1. monoclinic ordered Ge<sub>0.6</sub>Si<sub>0.4</sub> in Cm, no. 8, neutral vacancy on the Si sublattice (V<sub>Si</sub>) (site 3 of 4), 30-atom cell, Si-rich: AM05 (remark: doubtful: it includes the strain energy of another functional's geometry) defect formation energy 2.99 eV
2. orthorhombic Cd<sub>2</sub>SnO<sub>4</sub> in Pbam, no. 55, neutral O interstitial (O<sub>i</sub>), 28-atom cell, from the pure elements: SevenNet-0+D3(BJ) (machine-learned potential) defect formation energy 1.60 eV
3. tetragonal RuAl<sub>2</sub> in I4/mmm, no. 139, neutral Al-on-Ru antisite (Al<sub>Ru</sub>), 27-atom cell, Ru-rich: r²SCAN defect formation energy 4.09 eV
4. PbCdTe2 in R-3m, neutral Cd vacancy, 28-atom cell, from the pure elements: PET-OMAD-S (machine-learned potential) defect formation energy 1.35 eV
5. trigonal CdZn<sub>5</sub>S<sub>6</sub> in P3m1, no. 156, neutral vacancy on the Zn sublattice (V<sub>Zn</sub>) (site 2 of 5), 36-atom cell, from the pure elements: GGA-PBEsol defect formation energy 4.01 eV
6. Li2Ga in Cmcm, neutral Li vacancy (14-fold site), 36-atom cell, Ga-rich: LAK (remark: doubtful: it includes the strain energy of another functional's geometry) defect formation energy 0.36 eV
7. trigonal ordered SnS<sub>1.5</sub>Se<sub>0.5</sub> in P3m1, no. 156, neutral vacancy on the Se sublattice (V<sub>Se</sub>), 24-atom cell, from the pure elements: LDA defect formation energy 1.44 eV
8. orthorhombic Li<sub>2</sub>Mg in Cmcm, no. 63, neutral vacancy on the Mg sublattice (V<sub>Mg</sub>), 36-atom cell, Li-rich: GGA-PBEsol (remark: doubtful: it includes the strain energy of another functional's geometry) defect formation energy 0.59 eV